Simulation summary

gas-phase ion-pair formation e⁻ + TaCl4(StBu) → TaCl4⁻ + StBu⁺ (rearranged) + e⁻ by PBE0-D3(BJ)//ωB97X-D3(BJ) (remark: not checked against measurements; a ground state's spin is unsure) → minimum energy thermochemically required for the reaction at 0 K 7.25 eV
gas-phase EI fragmentation SiH2=NH + e⁻ → [H]⁺ + SiH2N + 2e⁻, parent molecule: silanimine by PBE0-D3(BJ)//ωB97X-D3(BJ) (remark: not checked against measurements) → minimum energy thermochemically required for the reaction at 0 K 18.14 eV
the gas-phase dissociative ionization e⁻ + SiF2(OH)2 → SiF2(OH) + OH⁺ + 2 e⁻ by ωB97M-V//ωB97X-D3(BJ) (remark: not checked against measurements) → minimum energy thermochemically required for the reaction at 0 K 18.92 eV
gas-phase dissociative ionization e⁻ + SnF4(py) → SnF3(py)⁺ + F + 2 e⁻, py: pyridine by B2GP-PLYP-D3(BJ)//ωB97X-D3(BJ) (remark: not checked against measurements) → minimum energy thermochemically required for the reaction at 0 K 11.76 eV
dissociative ionization of gaseous TeO2(OH)2 into TeO(OH)2 + O⁺ + 2 e⁻ by electron impact by r2SCAN-D4//ωB97X-D3(BJ) (remark: not checked against measurements) → minimum energy thermochemically required for the reaction at 0 K 15.93 eV
dissociative electron attachment to gas-phase Sb(SiH3)2 forming SiH3⁻ and Sb(SiH3) by PBE0-D3(BJ)//ωB97X-D3(BJ) (remark: not checked against measurements) → minimum energy thermochemically required for the reaction at 0 K 1.05 eV
gas-phase ion-pair formation e⁻ + SnMe(NH2) → SnMe⁺ + NH2⁻ + e⁻ by B2GP-PLYP-D3(BJ)//ωB97X-D3(BJ) (remark: not checked against measurements) → minimum energy thermochemically required for the reaction at 0 K 9.31 eV
gas-phase dissociative electron attachment e⁻ + TiCl3(NHMe) → TiCl2(NHMe) + Cl⁻ by CCSD(T)//ωB97X-D3(BJ) (remark: not checked against measurements; some of this molecule's thresholds have a large triples correction) → minimum energy thermochemically required for the reaction at 0 K 0.70 eV
reaction RuOF4(g) + e⁻ → RuF4⁺(g) + O(g) + 2e⁻ by r2SCAN-D4//ωB97X-D3(BJ) (remark: not checked against measurements; a ground state's spin is unsure) → minimum energy thermochemically required for the reaction at 0 K 15.19 eV
the gas-phase ion-pair formation e⁻ + CF2BrI → CF2I⁺ + Br⁻ + e⁻ by B2GP-PLYP-D3(BJ)//ωB97X-D3(BJ) (remark: not checked against measurements) → minimum energy thermochemically required for the reaction at 0 K 7.45 eV
gas-phase ion-pair dissociation e⁻ + BiF4 → BiF3⁺ + F⁻ + e⁻ by CCSD(T)//ωB97X-D3(BJ) (remark: not checked against measurements) → minimum energy thermochemically required for the reaction at 0 K 9.99 eV
gas-phase ion-pair formation e⁻ + GaMe2Ph → GaMe2⁺ + Ph⁻ + e⁻ by PBE0-D3(BJ)//ωB97X-D3(BJ) (remark: not checked against measurements) → minimum energy thermochemically required for the reaction at 0 K 8.60 eV
gas-phase dissociative ionization e⁻ + Me2SO → CH3SO⁺ + CH3 + 2 e⁻, parent molecule: dimethyl sulfoxide by B2GP-PLYP-D3(BJ)//ωB97X-D3(BJ) (remark: not checked against measurements) → minimum energy thermochemically required for the reaction at 0 K 11.16 eV
gas-phase dissociative electron attachment e⁻ + SiPhF3 → SiF3 + Ph⁻ by PBE0-D3(BJ)//ωB97X-D3(BJ) (remark: not checked against measurements) → minimum energy thermochemically required for the reaction at 0 K 3.62 eV
gas-phase dissociative electron attachment e⁻ + SeCl(SMe) → Se(SMe)⁻ + Cl by r2SCAN-D4//ωB97X-D3(BJ) (remark: not checked against measurements) → minimum energy thermochemically required for the reaction at 0 K 0.68 eV
the gas-phase ion-pair formation e⁻ + CF3CH=CF2 → CF3CHCF⁺ (rearranged) + F⁻ + e⁻, parent molecule: 1,1,3,3,3-pentafluoropropene by B2GP-PLYP-D3(BJ)//ωB97X-D3(BJ) (remark: not checked against measurements) → minimum energy thermochemically required for the reaction at 0 K 8.98 eV